Simulation summary

* Na10TaGaP6 in Pc: r2SCAN shear modulus 20 GPa, Young's modulus 50 GPa
* V5Re4S in Cmcm: r2SCAN shear modulus 148 GPa, Young's modulus 376 GPa
* MgTa2N3 in P6_3/mcm: r2SCAN shear modulus 220 GPa, Young's modulus 529 GPa
* Sc4Hf3O12 in P-1: r2SCAN shear modulus 81 GPa, Young's modulus 214 GPa
* Ba5Ir4As4Br2F4 in I4/mmm: r2SCAN+rVV10 shear modulus 38 GPa, Young's modulus 96 GPa
* Ca3Cu2Ga9 in Immm: r2SCAN shear modulus 46 GPa, Young's modulus 112 GPa
* Sr2Ca3Si2N6 in C2/c: r2SCAN shear modulus 54 GPa, Young's modulus 137 GPa
* KPd2Ge in P63/mmc: r2SCAN shear modulus 16 GPa, Young's modulus 43 GPa